Calculated properties

amorphous form of InGaZnO₄, O atom (bonded to 1 In, 1 Ga and 1 Zn; 3.41 Å from the defect) at interstitial H (charge -1; as a hydroxyl; nearest metals Zn at 2.3 Å, Zn at 2.5 Å, Zn at 2.6 Å, In at 2.7 Å and Ga at 3.3 Å) by HSE06 on r2SCAN geometries (remark: such values missed their lab check; a learned potential made the glass; it may ionize in a larger cell; metals trap two of the electrons, and in HSE06 such forms are almost never as stable as charge +1) => ¹⁷O quadrupole coupling C_Q (eQV_zz/h) 4.81 MHz
clean Co(0001), reaction MoO2Cl2 → MoOCl2* + O* at a full inhibitor layer of butanethiol (bound by BuSH → C4H9S* + ½ H2; 6.1 per nm²), surface cell area 1.47 nm² by r2SCAN+rVV10 (remark: not checked against measurements; the inhibitors move aside, over an unknown barrier) => reaction energy to the adsorbed products, relative to the separated reactants -0.02 eV
Si-O acid hydrolysis of SiF₃-OSi(NH₂)₃ (SiON cluster model) by H₃O⁺(aq), associative attack at 1 molar etchant, with 3 more water molecules included explicitly by r2SCAN-D4/SMD//B3LYP-D4 (remark: this method missed its lab check; the change with temperature is unreliable) => lg(k/s⁻¹) per bond from Eyring theory at 80 °C and c(etchant) = 1 mol/L 8.2, lg(k/s⁻¹) per bond from Eyring theory at 160 °C and c(etchant) = 1 mol/L 9.2
trifluoroacetylacetone (enol) adsorbed on bare Mo(110), 0.89 intact molecules per nm² by r2SCAN+rVV10 (remark: this method missed its lab check) => adsorption energy E_ads (negative = exothermic) -3.21 eV
otherwise H-covered Si(001)-(2×1) with SB steps (rebonded), reaction Ge2H6(g) → GeH3* + GeH3* (dissociative adsorption) at the two atoms of the upper terrace's last dimer (bare Si and bare Si), 4.73 nm² supercell by RPBE//r2SCAN+rVV10 (remark: r2SCAN+rVV10 missed its lab check on barriers; other bonds change too; the product isn't quite the equation's) => E_a,rev 1.19 eV
amorphous In-Ga-Zn oxide (In:Ga:Zn = 1:1:2), Zn atom (bonded to 4 O at 1.90 to 2.11 Å), defect-free, quenched sample 1 by r2SCAN with semicore states (remark: such values missed their lab check; a learned potential made the glass) => ⁶⁷Zn C_Q -24.7 MHz
amorphous SiO₂ network, reaction Si-O + HBr → Si-Br + H-O of one molecule with one Si-O bond, for one representative 1.61 Å Si–O bond, attacked Si coordinated by 4 O, leaving O by 2 Si, Si–O–Si angle 158° by PBE0-D3(BJ) on r2SCAN+rVV10 geometries (remark: not checked against measurements; a learned potential made the glass) => energy of the pre-reaction complex relative to the gas-phase molecule and the bare glass -0.33 eV
reaction TaF₅(g) + 13/2 SiH₂I₂(g) → TaSi₂(s) + 5/4 SiF₄(g) + 13/4 SiI₄(g) + 13/2 H₂(g) by r2SCAN+rVV10//rev-vdW-DF2 (remark: this method missed its lab check, putting depositions too far uphill) => reaction energy without zero-point or thermal corrections -2.93 eV, reaction free energy at 200 °C with each gas at 1 bar -4.06 eV, reaction free energy at 300 °C with each gas at 1 bar -4.26 eV, reaction free energy at 400 °C with each gas at 1 bar -4.47 eV
gas-phase dissociation SbCl2(NMe2) → SbCl(NMe2) + Cl by PBE0-D3(BJ)//ωB97X-D3(BJ) (remark: not checked against measurements) => bond strength (BDE, 0 K) 3.50 eV
pair of neutral Zn and Ru atoms in vacuum, different orbitals for different spins, lowest state found by scalar-relativistic r2SCAN => excess of α over β electrons at an interatomic distance of 1.3 Å 0.00, excess of α over β electrons at an interatomic distance of 1.4 Å 0.00, excess of α over β electrons at an interatomic distance of 1.5 Å 2, excess of α over β electrons at an interatomic distance of 1.6 Å 2, excess of α over β electrons at an interatomic distance of 1.8 Å 2, excess of α over β electrons at an interatomic distance of 2 Å 2
CHNC(a) → CH(a) + CN(a), CoSi(100), Co/Si termination by rev-vdW-DF2 => breaking N-C bond distance at the TS 2.19 Å, magnitude of the imaginary vibrational wavenumber at the saddle point, slab kept rigid 275 cm^-1, net Bader charge of the adsorbate at the transition state -1.33 e, ZPVE correction to the forward barrier height -0.07 eV
electron-impact fragmentation of SnClBr₂ gas into the cation SnBr₂⁺ and the atomic anion Cl⁻ by PBE0-D3(BJ)//ωB97X-D3(BJ) (remark: not checked against measurements) => thermochemical onset at 0 K 7.87 eV